Simulation summary

Cu2AgAu3 (P4/mmm) by EAM (force field) → cell volume per atom 15.2 Å^3/atom
Ta2AuZn (Cmm2) by optB88-vdW → cell volume per atom 17.1 Å^3/atom
SnAgPdZr (F-43m) by HSE06 hybrid DFT → cell volume per atom 18.6 Å^3/atom
CsPH2 (Imm2) by r2SCAN meta-GGA → cell volume per atom 26.8 Å^3/atom
VCrNi8 (P4/m), -2.4% biaxial strain in the (001) plane by HSE06 hybrid DFT → cell volume per atom 10.4 Å^3/atom
CuIn3P2Se2 (P-4m2) by PET-OMAD-S (machine-learned potential) → cell volume per atom 24.7 Å^3/atom
Ca3MnCuO5 (Imm2) by BLYP → cell volume per atom 13.1 Å^3/atom
SnFeCd (P4/nmm) by r²SCAN+rVV10 → cell volume per atom 19.8 Å^3/atom
ZrS2 (zirconium disulphide) (R-3m), -3% (0001) biaxial strain by MACE-MPA-0+D3(BJ) (machine-learned potential) → cell volume per atom 21.7 Å^3/atom
Cd5S3Te2 (C2) by DFT (PBEsol) → cell volume per atom 28.1 Å^3/atom
CuHfGeSi (P4/nmm) by DFT-LDA → cell volume per atom 15.0 Å^3/atom
Mg6HfZr2In3 (C2/m) by SevenNet-0 (machine-learned potential) → cell volume per atom 21.7 Å^3/atom
SiSn (P6_3mc) by r2SCAN meta-GGA → cell volume per atom 27.2 Å^3/atom
Y3AgGa2 (P4/mmm) by r2SCAN meta-GGA → cell volume per atom 23.1 Å^3/atom
AlGaSeS (P3m1), -2% (0001) biaxial strain by DFT-LDA → cell volume per atom 22.0 Å^3/atom
BiSn3Cd3As2Sb3 (Cm) by GAM → cell volume per atom 36.8 Å^3/atom